1. zincite (ZnO), Ga replacing Zn, charge +1: hybrid DFT (HSE06) Ga–O distance to the 4 nearest O neighbors 1.87 Å, Ga–O bond-stretching force constant (4 nearest O neighbours) 10.2 eV/Å²
2. wurtzite BeO, Ga replacing Be, charge +1: DFT (r2SCAN) Ga–O distance to the 3 nearest O neighbors 1.81 Å, Ga–O bond-stretching force constant (3 nearest O neighbours) 17.4 eV/Å², Ga–O distance (4th nearest O atom) 1.82 Å, Ga–O stretching force constant for the 4th nearest O atom 15.8 eV/Å²
3. monoclinic Ga2O3, octahedral Ga site: DFT (r2SCAN) Ga–O distance to the 3 nearest O neighbors 1.95 Å, Ga–O bond-stretching force constant (3 nearest O neighbours) 6.1 eV/Å², Ga–O distance (4th nearest O atom) 2.01 Å, Ga–O stretching force constant for the 4th nearest O atom 3.3 eV/Å², 5th to 6th shortest Ga–O interatomic distance 2.08 Å, bond-stretching force constant k between Ga and its 5th through 6th closest O atoms 1.2 eV/Å²
4. MgO (Fm-3m), Ga on Mg's site, charge +1: hybrid DFT (HSE06) Ga–O distance to the 6 nearest O neighbors 2.03 Å, Ga–O bond-stretching force constant (6 nearest O neighbours) 2.1 eV/Å²
5. rhombohedral ZnInGaO4 (R3m, #160), ordered model: DFT (PBEsol) Ga–O distance to the 3 nearest O neighbors 1.91 Å, Ga–O bond-stretching force constant (3 nearest O neighbours) 6.9 eV/Å², Ga–O distance (4th nearest O atom) 1.96 Å, Ga–O stretching force constant for the 4th nearest O atom 5.1 eV/Å², Ga–O distance (5th nearest O atom) 1.97 Å, Ga–O stretching force constant for the 5th nearest O atom 4.8 eV/Å²